First-principles data

When Al2ClF5 (Cmcm, #63) is calculated with r2SCAN+rVV10, the bulk modulus is 30 GPa.

We ran r2SCAN on Zr2NiSi2 (C2/m) and found that its bulk modulus is 164 GPa.

When Lu7P3S6 (P-31m, #162) (spin-paired calculation) is calculated with r2SCAN, the bulk modulus is 66 GPa.

When EuPt2 (Fd-3m, #227) is calculated with r2SCAN, the bulk modulus is 146 GPa.

When TiV3Al2C2 (P3m1, #156) is calculated with r2SCAN, the bulk modulus is 175 GPa.

We ran r2SCAN on MgAl2O4 (magnesium aluminum oxide) (Imma, #74) and found that its bulk modulus is 211 GPa. Experiment gives MgAl2O4 (spinel, Fd-3m) a bulk modulus of 197.9 GPa (298 K, adiabatic, from single-crystal constants).

When LuAgSn (P-62m, #189) is calculated with r2SCAN, the bulk modulus is 84 GPa.

We ran r2SCAN+rVV10 on BeAuF5 (C2/c, #15) and found that its bulk modulus is 56 GPa.

We ran r2SCAN on Au2GaSn (P-6m2, #187) and found that its bulk modulus is 91 GPa.

We ran r2SCAN on EuGaGe (P6_3/mmc, #194) and found that its bulk modulus is 56 GPa.

We ran r2SCAN on Th4Pa3Tc3 (P6_3mc, #186) and found that its bulk modulus is 85 GPa.

We ran r2SCAN on Zr2FeCo2NiSi4 (P-4m2, #115) and found that its bulk modulus is 181 GPa.

When ScNi4P2 (P4_2/mnm, #136) is calculated with r2SCAN, the bulk modulus is 194 GPa.

We ran r2SCAN+rVV10 on TlSbSe2 (P2_1/c, #14) and found that its bulk modulus is 20 GPa.

We ran r2SCAN+rVV10 on Ba2InO3F (P4/nmm, #129) and found that its bulk modulus is 95 GPa.

We ran r2SCAN on GdTiMoN4 (Cmc21) and found that its bulk modulus is 204 GPa.

We ran r2SCAN on AlSiP (P3m1, #156) and found that its bulk modulus is 91 GPa.

When Ge3O4F4 (P2_1/c, #14) is calculated with r2SCAN+rVV10, the bulk modulus is 81 GPa.

When MnO2 (manganese dioxide) (Pbca, #61) is calculated with r2SCAN+U, the bulk modulus is 210 GPa. Measurements on MnO2 (phase not stated) find a bulk modulus of 340 GPa (polycrystal, adiabatic, Birch-Murnaghan fit, initial density 4.31 g/cm3, shock-wave Hugoniot).

When Cs2TlRhF6 (Fm-3m, #225) is calculated with r2SCAN, the bulk modulus is 41 GPa.

We ran r2SCAN on Pd3TlH (Pm-3m) and found that its bulk modulus is 151 GPa.

When BaZnSn (P6_3/mmc, #194) is calculated with r2SCAN, the bulk modulus is 40 GPa.

When HfPtGa5 (P4/mmm) is calculated with r2SCAN, the bulk modulus is 116 GPa.

When WReAlSi3 (P4mm) is calculated with r2SCAN, the bulk modulus is 229 GPa.

When TaCrSi (Pnma, #62) (spin-paired calculation) is calculated with r2SCAN, the bulk modulus is 236 GPa.

We ran r2SCAN on Pt2ZnAl (I4/mmm, #139) and found that its bulk modulus is 205 GPa.

When WRe3Co2B3 (Amm2) is calculated with r2SCAN, the bulk modulus is 361 GPa.

When pyrite-type platinum diantimonide (Pa-3, #205) is calculated with r2SCAN+rVV10, the bulk modulus is 123 GPa.

We ran r2SCAN on MoMnB2 (I41md) (no spin) and found that its bulk modulus is 317 GPa.

When UB (C2/m, #12) is calculated with r2SCAN, the bulk modulus is 196 GPa.

We ran r2SCAN on CeLu2Sc2Al5 (R-3m, #166) and found that its bulk modulus is 71 GPa.

When HfNiIr2 (Cmcm, #63) is calculated with r2SCAN, the bulk modulus is 255 GPa.